VWS2Se2, two-dimensional (2D) nanosheet, +4% in-plane uniaxial strain perpendicular to the shortest lattice vector / PBE / DOS near E$_{F}$ (about ±0.2 eV): 0.554 states/eV per atom